Computed values

a-Ga-Zn-O (cation ratio Ga:Zn = 2:1), Ga atom (bonded to 4 O; 3.48 Å from the defect) at interstitial H (charge -1; as a hydroxyl; nearest metals Ga at 2.4 Å, Ga at 2.4 Å, Ga at 2.7 Å, Zn at 2.8 Å and Ga at 3.1 Å) by DFT (r2SCAN) (remark: not checked against measurements; a learned potential made the glass; metals trap two of the electrons; includes a lasting rearrangement of the glass; without the cell's charged background, about 0.2 eV higher per unit of positive charge; with the core hole its sign may differ) => initial-state Ga 1s binding energy relative to the average for gallium in the defect-free film 0.10 eV, defect-induced initial-state shift in the Ga 1s binding energy of the same atom 0.15 eV
am-Ga2O3, Ga atom (bonded to 5 O; to 6 O without the defect; 2.64 Å from the defect) at interstitial H (charge +1; as a hydroxyl; nearest metals Ga at 2.3 Å, Ga at 2.6 Å, Ga at 2.7 Å, Ga at 2.7 Å and Ga at 2.9 Å) by DFT (r2SCAN) (remark: not checked against measurements; a learned potential made the glass; without the cell's charged background, about 0.2 eV higher per unit of positive charge; with the core hole its sign may differ) => initial-state Ga 1s binding energy relative to the average for gallium in the defect-free film 0.17 eV, defect-induced initial-state shift in the Ga 1s binding energy of the same atom 0.35 eV